Simulation summary

1. SrMgOS in #160, under an applied pressure of 16 GPa: PBEsol effective mass of electrons 0.46 mₑ
2. Al$_3$As$_2$Sb in #156, -0.5% biaxial strain parallel to (0001): LDA effective mass of electrons 0.20 mₑ
3. WO$_2$Cl$_2$ in #26, uniaxial [100] strain of -3%, laterally clamped: LDA (remark: doubtful) effective mass of electrons 0.64 mₑ
4. Mg2SiO4 in Fd-3m, +1.8% shear strain between [001] and [110]: PBEsol effective mass of electrons 0.38 mₑ
5. MgGaAlSe$_4$ in #82, under an applied pressure of 1 GPa: r2SCAN effective mass of electrons 0.25 mₑ
6. Cs$_2$PtI$_6$ in #225, biaxially strained by +2.4% in the (111) plane, cell otherwise fixed: r2SCAN effective mass of electrons 0.46 mₑ
7. Al$_2$Te$_3$ in #146, sheared by +1.5% between the [1$\bar{1}$00] and [0001] axes: BLYP effective mass of electrons 0.16 mₑ
8. GaBN2 in R3m, at 20 GPa: PBEsol effective mass of electrons 0.42 mₑ
9. TiWO$_5$ in #6, +1% biaxial strain parallel to (001): r2SCAN (remark: doubtful) effective mass of electrons 0.77 mₑ
10. Sn4S2TeSe in Pm: optB88-vdW effective mass of electrons 0.32 mₑ
11. B3 AlP, using the GaP cell parameters: PBE effective mass of electrons 0.31 mₑ
12. Li$_2$CdZnP$_2$ in #160, uniaxial [1$\bar{1}$00] strain of -4.5%, laterally clamped: PBE+D3 effective mass of electrons 0.11 mₑ
13. Sc₂SSeTe in R3m: LDA effective mass of electrons 0.68 mₑ
14. ZrCl$_4$ in #13, -4.5% strain applied along the [010] axis: PBE+D3(BJ) (remark: doubtful) effective mass of electrons 3.24 mₑ
15. Cd$_3$SSe$_2$ in #146, +2% biaxial strain parallel to (0001): r2SCAN effective mass of electrons 0.11 mₑ
16. Zn$_2$ZrTiO$_6$ in #12, biaxially strained by +2% in the (001) plane, cell otherwise fixed: PBEsol effective mass of electrons 1.17 mₑ
17. SnPt$_2$S$_2$Te$_3$Se, two-dimensional crystal: r2SCAN effective mass of electrons 1.06 mₑ
18. ScGaAlN$_3$ in #156, sheared by +3.6% between the [1$\bar{1}$00] and [11$\bar{2}$0] axes: GLLB-SC effective mass of electrons 0.54 mₑ
19. GaBP$_2$ in #160: PW91 effective mass of electrons 0.38 mₑ
20. Cs2NaFeF6 in Fm-3m: LDA (remark: doubtful) effective mass of electrons 7.59 mₑ
21. Hf$_2$ZrTiO$_8$ in #25: PBEsol effective mass of electrons 1.21 mₑ
22. MgZnSn$_2$O$_6$ in #146: vdW-DF-C09 effective mass of electrons 0.23 mₑ
23. Y$_2$TaNbO$_8$ in #5: PBEsol (remark: doubtful) effective mass of electrons 3.23 mₑ
24. ordered AlP$_{0.25}$As$_{0.75}$ in #25: TPSS effective mass of electrons 0.30 mₑ